DFT results

DFT-r2SCAN predicts that Bi₅Ga₂O₅F₆ (space group No. 123) has a magnetization M of 0.00 μB/atom.
DFT-r2SCAN gives Zn2PdPt2O8 (space group C2/m) a density of 8.42 g cm⁻³, an energy relative to competing phases of 102 meV atom⁻¹ and an energy of cohesion of 3.99 eV/atom.
DFT-r2SCAN predicts that CaBe₂Ge₂ (space group No. 129) has a density of 4.26 g cm⁻³, an energy relative to competing phases of 28 meV atom⁻¹, an energy of cohesion of 3.80 eV/atom and a DOS at the Fermi level of 0.14 per eV per atom. Experimentally, CaBe2Ge2 (P4/nmm) has a density of 4.21 g/cm³ (CaBe2Ge2 type, X-ray diffraction).
DFT-r2SCAN predicts that OsB₄ (space group No. 137) has a density of 9.77 g cm⁻³, an energy relative to competing phases of 96 meV atom⁻¹ and an energy of cohesion of 6.62 eV/atom.
r2SCAN+rVV10 gives Be₃TeSe₂ (space group No. 36) (temperature: 300) a κ_L along c at 300 K (r2SCAN-BTE) of 44.53 W/mK.
DFT-r2SCAN predicts that KTl₂Pt₂Ir₃Te₁₀ (space group No. 12) has a magnetization M of 0.00 μB/atom.
DFT-r2SCAN predicts that RuBeGe (space group No. 129) has a cell volume per atom of 12.4 Å³/atom.
r2SCAN+D4 gives Ta6C5 (space group R-3m) a ΔH_f of -0.72 eV/atom.
r2SCAN+rVV10 predicts that Ba₃La₂Ge₂Te₄ (space group No. 160) has a cell volume per atom of 35.3 Å³/atom.
DFT-r2SCAN predicts that brannerite-type ZnV₂O₆ has a G of 37 GPa and a Young's modulus E of 93 GPa.
Boltzmann equation in PET-MAD, on a structure that the potential relaxed and DFT didn't predicts that LiAlSiTe₄ (space group No. 16) (temperature: 300) has an average lattice thermal conductivity at 300 K from the Boltzmann transport equation with a machine-learned potential of 5.92 W/mK, a largest eigenvalue of the κ_l tensor at 300 K (MLIP + BTE) of 8.35 W/mK, a Boltzmann-transport lattice thermal conductivity κ_l along the poorest-conducting direction at 300 K from a machine-learned force field of 1.52 W/mK, a ratio of maximum to minimum directional lattice thermal conductivity at 300 K from the Boltzmann transport equation with a machine learning interatomic potential of 5.50, a mean phonon thermal conductivity κ_ph at 300 K for isotopically pure material (Boltzmann transport, machine-learned force field) of 6.16 W/mK and a mode-averaged relative phonon linewidth ⟨Γ/ω⟩ (MLFF + BTE, 300 K) of 0.80 %.
DFT-r2SCAN predicts that ScNi₄In (space group No. 216) has an average interband ε_2 from 800 to 2500 nm of 52.5, an average C_abs/V of a small sphere in water (λ = 700–1350 nm) of 4.1 μm² per μm³ and an average C_abs/V of a small sphere in water (λ = 400–700 nm) of 18.3 μm² per μm³.
AMSET without the carriers' screening of phonons (r2SCAN's bands fitted to HSE06's, with spin-orbit coupling) predicts that CsPbSb (space group No. 156) (temperature: 600, bands: hse06, carriers: holes, doping: 19) has a hole mobility at 600 K (AMSET) of 132 cm2/V·s, a μ_h (AMSET, 600 K, second-best axis) of 160 cm2/V·s, a relative contribution of polar optical phonons to hole scattering in the pure crystal at 600 K of 86 %, a hole POP scattering rate at 600 K (undoped crystal) of 51.9 per ps, an AMSET-calculated mobility at 600 K for a hole concentration of 10¹⁹ cm⁻³ of 100 cm2/V·s and a σ (p = 10¹⁹ cm⁻³, 600 K, AMSET) of 169 S/cm.
r2SCAN+rVV10 predicts that Bi₂Mo₃Te₃ (space group No. 11) has a G of 14 GPa and a Young's modulus E of 37 GPa.
r2SCAN+rVV10 predicts that Sn₂SiS₄ (space group No. 14) has a G of 11 GPa and a Young's modulus E of 28 GPa.
Boltzmann transport with scattering in proportion to the density of states (r2SCAN's bands fitted to HSE06's, with spin-orbit coupling) gives Ag₃AuIn₂Ga₂Te₈ (space group No. 81) (temperature: 900, bands: hse06) a Seebeck coefficient α (no doping, 900 K, 1/τ ∝ DOS) of -381 μV K⁻¹.